{"compound": "Cd2Ge2Sr", "space_group": "No. 139", "system": "r²SCAN geometry", "method": "HSE", "ballistic conductance per unit area across the (001) plane [×10¹⁵ S/m²]": 0.407, "ballistic conductance per unit area across the (100) plane [×10¹⁵ S/m²]": 0.297, "ballistic conductance per unit area across the (110) plane [×10¹⁵ S/m²]": 0.307, "ballistic conductance per unit area across the (101) plane [×10¹⁵ S/m²]": 0.317, "ballistic conductance per unit area across the (111) plane [×10¹⁵ S/m²]": 0.317}